## tetragonal ZrHfGe2O8 in I-4, #82, Al dopant on a Ge site (Al_Ge) (site 2 of 2), 1 out of 4
DFT-PBE results
lattice constant a: 4.912 Å
lattice constant c: 10.61 Å
mean distance from the doped site to its 4 nearest neighbours: 1.815 Å
change in volume per atom: -0.170 %

## triclinic Al2GaInSe6 in P1, #1
PBE0 results
computed widest gap near the Fermi level: 2.979 eV
computed gap between filled and empty levels: 2.979 eV

## delta′-NbN in P63/mmc, C substituting for N, 1 in 18
DFT-PBEsol results
lattice constant a: 2.963 Å
lattice constant c: 5.494 Å
mean distance from the doped site to its 6 nearest neighbours: 2.186 Å
change in volume per atom: 0.218 %

## monoclinic Ga2InSc2YN6 in Cm, #8
DFT-PBEsol results
volume: 11 Å³/atom